crystal; space group; system; method; remark; result
α-quartz SiO2; P3221; Al on Si's site next to F on O's site, charge +1, spin 1/2, about C1 symmetry, nucleus: O with 1 Si at 1.63 Å and 1 Al at 1.70 Å, 2.62 Å from the atom with the most spin; DD-PBE0 on HSE06 geometries; HSE06, which gave the structure, may spread the hole too far; "¹⁷O Fermi contact term -26.5 MHz; axial component of the ¹⁷O hyperfine tensor, (A∥ − A_iso)/2 -50.0 MHz; ¹⁷O quadrupolar coupling constant CQ 5.88 MHz; Voronoi atomic spin population ρ 0.296 electrons"
thermal ALD of CoSi2 on Si-terminated CoSi2(111) from Co(iPr-amd)2, then SiH4; -; doses: 10 Pa for 2 s then 100 Pa for 10 s, with 5 s purges, iPr-amd: N,N'-diisopropylacetamidinate; a mean-field microkinetic model on optB88-vdW//rev-vdW-DF2 (worse than guessing on published processes); "this model missed its lab check; growth from the precursor alone may be false; the precursor already loosens a ligand as it lands; the model has no sink for the precursor's carbon, so any that stays limits growth; saturation is unsure, as dense layers rebuild the surface; no growth of CoSi2, with solid SiC favoured; that may be false, as this functional puts deposition too far uphill; not yet steady"; "net growth per cycle (GPC) of Co at 100 °C 0.00 atoms/nm²; net growth per cycle (GPC) of Si at 100 °C 0.0086 atoms/nm²"
amorphous In-Ga oxide (In:Ga = 1:2); -; "O atom (bonded to 2 In and 2 Ga; 2.97 Å from the defect) at an O vacancy holding one H (charge +1; as H on metal; the missing O was bonded to 1 In and 3 Ga; nearest metals Ga at 2.1 Å, Ga at 2.1 Å, In at 2.2 Å, Ga at 2.4 Å and Ga at 3.2 Å)"; DFT (r2SCAN); "not checked against measurements; a learned potential made the glass; without the cell's charged background, about 0.2 eV higher per unit of positive charge; with the core hole its sign may differ"; "ΔEB(O 1s, initial state) with respect to the pristine-film O average 0.43 eV; initial-state O 1s core-level binding energy shift relative to the same atom in the defect-free structure 0.21 eV"
fragmentation pathway [CoOF₂]⁺ → CoOF + [F]⁺ (gas phase); -; -; ωB97M-V//ωB97X-D3(BJ); "not checked against measurements; unsure, as CCSD(T) disagrees; spin-contaminated; lacks the spin-orbit correction"; 0 K dissociation energy 8.24 eV
gaseous TiF2; -; name: titanium difluoride; CCSD(T)//ωB97X-D3(BJ); not checked against measurements; "adiabatic IP 7.88 eV; EA_adiab 1.10 eV; vertical detachment energy of the anion 1.16 eV"
the reaction Ru(C2H5)F4* → Ru(C2H4)F4* + H* on Ru(0001); -; -; r2SCAN+rVV10//rev-vdW-DF2; the same calculation in rev-vdW-DF2 missed its lab check; Ea from the adsorbed reactant 0.73 eV
the gas-phase dissociative ionization e⁻ + Ti(OMe)4 → Ti(OMe)3 + OCH3⁺ (rearranged) + 2 e⁻; -; -; B2GP-PLYP-D3(BJ)//ωB97X-D3(BJ); not checked against measurements; thermodynamic threshold energy at 0 K 11.29 eV
two-Si-backed N dangling-bond trap near Si₃N₄ on polar-face Al₀.₂₅Ga₀.₇₅N; -; Al₀.₂₅Ga₀.₇₅N(0001̄)/a-Si₃N₄, N face, interface 2, distance 3.4 Å into a-Si₃N₄; DFT (r2SCAN); "one site in one model; the same calculation in HSE06 missed its lab check"; (0/-1) charge transition level above the VBM of Al₀.₂₅Ga₀.₇₅N 1.52 eV
W(110) with 5.3 Cl per nm² on its terrace; -; etch step *WOCl + *Cl → WOCl2(g) (the W is an adatom, and takes Cl from the terrace), 1.13 nm² cell; transition-state theory on r2SCAN+rVV10; "not checked against measurements; the products lie above the transition state"; "log10 k for crossing the barrier at 25 °C (k in s⁻¹) -3.4; log10 k for crossing the barrier at 250 °C (k in s⁻¹) 3.8; log10 k for crossing the barrier at 600 °C (k in s⁻¹) 7.5"
vapor-phase conversion of Al(C₂H₅)₃ and CH₃ into Al(C₂H₄)(C₂H₅)₂ and CH₄ by an abstraction mechanism; -; -; CCSD(T)//ωB97X-D3(BJ); -; heat of reaction ΔH at 298 K -74.1 kJ mol⁻¹
clean monoclinic HfO₂(1̄11); -; ordered monolayer of the thiol C8H18S (R-SH → RS* + H*, R = octyl, H* on a surface anion), grafting density 4.58 molecules/nm², 2 per simulation cell; rev-vdW-DF2; "not checked against measurements; protons moved, so the layer isn't quite the equation's product"; "grafting energy per molecule from the vapour onto the ungrafted surface (favourable when negative) -1.73 eV; reaction energy per unit area relative to the uncoated surface and gas-phase molecules (negative = favorable) -7.9 eV/nm²"
hydroxylated m-ZrO₂(1̄11) surface (4.5 bridging OH/nm²); -; "reaction O-[C3H9Si]* + Zr(NMe2)4 → O-Zr(NMe2)3* + [C3H9Si]NMe2 (Zr(NMe2)4 = tetrakis(dimethylamido)zirconium) at a full inhibitor layer of (dimethylamino)trimethylsilane (bound by SiMe3(NMe2) + H* → SiC3H9* + C2H7N; 3.0 per nm²), less one molecule per cell,, 1.33 nm² supercell, gas pressure 10 Pa"; transition-state theory on optB88-vdW//r2SCAN+rVV10; "not checked against measurements; from a constrained structure, not a true saddle; the top may be a constrained point on the way into the layer; with estimated vibrations"; "log10(r_net / s⁻¹) per site at 150 °C, competing reactions neglected -10.1; log10(r_net / s⁻¹) per site at 250 °C, competing reactions neglected -9.3; log10(r_net / s⁻¹) per site at 350 °C, competing reactions neglected -8.8"
thermal ALD of RuSi on Ru/Si-terminated CsCl-type RuSi(110) from RuCp2, then SiH3N(CH3)2; -; doses: 10 Pa for 2 s then 100 Pa for 10 s, with 5 s purges; a mean-field microkinetic model on r2SCAN+rVV10//rev-vdW-DF2 (worse than guessing on published processes); "this model missed its lab check; growth from the precursor alone may be false; the model has no sink for the precursor's carbon, so any that stays limits growth; no growth of RuSi, with solid C favoured; that may be false, as this functional puts deposition too far uphill"; "net growth per cycle (GPC) of Ru at 200 °C 0.00 atoms/nm²; net growth per cycle (GPC) of Si at 200 °C 0.00 atoms/nm²; net growth per cycle (GPC) of Ru at 300 °C 0.00 atoms/nm²; net growth per cycle (GPC) of Si at 300 °C 0.00 atoms/nm²; net growth per cycle (GPC) of Ru at 400 °C 0.067 atoms/nm²; net growth per cycle (GPC) of Si at 400 °C 0.10 atoms/nm²"
Cl/Al(100) with 9.4 Cl atoms nm⁻² adsorbed on the originally clean surface; -; reaction Cl(g) → Cl(surface), in-plane supercell area: 1.27 nm2; r2SCAN+rVV10; "this method missed its lab check; a rebuilt layer, which a real surface needn't reach"; ΔEr averaged over coverage from 0 to this value -3.71 eV
amorphous SiO2 between TiN(001) electrodes with 1.7 more O per nm²; -; "O atom (bonded to 2 Si at 1.62 to 1.71 Å with an angle of 96°; 2.5 Å from the defect's centre; 3.8 Å into the amorphous SiO2 from the electrode's outer plane) at interstitial H (2.0 Å into the amorphous SiO2 from the electrode's outer plane) in a stack"; PBEsol ΔSCF on r2SCAN geometries; "atoms' shifts narrowly missed their lab check; one small model of the interface; the oxide's binding energies are probably too high"; O 1s XPS peak position in binding energy (EF = 0, calibrated to one measured peak) 531.43 eV
TaC; Fm-3m; dissolved Ru, rich limits set by the pure elements or spontaneous vacancies, ignoring other compounds; PBEsol on r2SCAN geometries; the same calculation in r2SCAN missed its lab check; "equilibrium activation energy Q for diffusion via Ta vacancies in the Ta-rich limit, measured from its lowest-energy site 7.96 eV; activation energy for C-vacancy-mediated diffusion at equilibrium under Ta-rich conditions, referenced to the most stable site 5.39 eV; activation energy for Ta-vacancy-mediated diffusion at equilibrium under C-rich conditions, referenced to the most stable site 7.53 eV; equilibrium activation energy Q for diffusion via C vacancies in the C-rich limit, measured from its lowest-energy site 6.68 eV"
low-density a-InGaZnO₄ model with ρ = 5.53 g·cm⁻³; -; "O atom (bonded to 2 In and 2 Zn; 2.82 Å from the defect) at an O vacancy holding one H (charge +1; as H on metal; the missing O was bonded to 1 In, 1 Ga and 2 Zn; nearest metals Ga at 1.9 Å, Zn at 2.0 Å, In at 2.3 Å, Zn at 2.6 Å and Ga at 3.5 Å)"; DFT (r2SCAN); "not checked against measurements; a learned potential made the glass; without the cell's charged background, about 0.2 eV higher per unit of positive charge; with the core hole its sign may differ"; "ΔEB(O 1s, initial state) with respect to the pristine-film O average 0.75 eV; initial-state O 1s core-level binding energy shift relative to the same atom in the defect-free structure 0.38 eV"
beta-trisilicon tetranitride; -; arsenic substituting for nitrogen, 3-fold Si-coordinated N site, mean distance 1.74 Å, total magnetic moment 1 μB for q = -3 and 0 μB for q = -4; HISS; "it has rearranged away from the named sites; one charge is never the lowest (negative U); an unsure charge correction; such values missed their lab check"; "relaxation energy in charge state -3, from the equilibrium geometry of charge state -4 1.09 eV; Huang–Rhys factor for lattice relaxation after the charge-state change -4 → -3, evaluated in charge state -3 40; effective phonon energy at charge -3, -3/-4 configuration coordinate 23 meV; relaxation energy in charge state -4, from the equilibrium geometry of charge state -3 1.08 eV; Huang–Rhys factor for lattice relaxation after the charge-state change -3 → -4, evaluated in charge state -4 35; effective phonon energy at charge -4, -3/-4 configuration coordinate 27 meV"
gas-phase dissociative ionization e⁻ + SiCl2(OMe) → SiCl(OMe)⁺ + Cl + 2 e⁻; -; -; r2SCAN-D4//ωB97X-D3(BJ); not checked against measurements; thermodynamic threshold energy at 0 K 11.84 eV
the reaction (CH3)3CN* + O* → CH3C(CH2)(CH3)N* + OH* on Mo(321); -; -; harmonic transition-state theory on rev-vdW-DF2; this method missed its lab check on barriers; "log10 of the forward reaction rate per site in s⁻¹ at unit coverages and 200 °C -0.8; log10 of the forward reaction rate per site in s⁻¹ at unit coverages and 300 °C 1.4; log10 of the forward reaction rate per site in s⁻¹ at unit coverages and 400 °C 3.0; base-10 logarithm of the per-site reverse rate constant in s⁻¹ at 300 °C and unit coverages 2.4"
dissociative attachment process e + SiHClBr₂ → H + SiClBr₂⁻ in the gas phase; -; -; B2GP-PLYP-D3(BJ)//ωB97X-D3(BJ); not checked against measurements; thermodynamic threshold energy at 0 K 0.70 eV
elemental silicon-I; -; hydrogen interstitial next to substitutional tin, M_tot = 1 μ_B at q = 0, M_tot = 0 μ_B at q = -1; DD-r2SCAN; "one charge is never the lowest (negative U); such values missed their lab check"; "Eem for electron capture at q = 0 (vertical, if radiative) 0.46 eV; vertical electron photoionization energy of the defect in charge state -1 0.66 eV; vertical luminescence energy for valence-band hole capture, initial defect charge -1 0.49 eV; optical ionization energy (vertical) for hole detrapping from charge 0 0.69 eV"
the 180° domain wall on (11-20) in wurtzite Ga0.817Sc0.183N; -; the armchair inversion boundary, one random arrangement of 240 sites; r2SCAN+rVV10; not checked against measurements; "domain wall energy 319 mJ/m²; average activation energy per unit wall area for moving a flat domain wall by one step 253 mJ/m²"
Al(CH₃)Br(ads) → Al(CH₃)(ads) + Br(ads) on Al-terminated Al₃Ti(110); -; -; optB88-vdW//rev-vdW-DF2; "the same calculation in rev-vdW-DF2 missed its lab check; the top lies below the separated reactants or products"; Ea from the adsorbed reactant 0.14 eV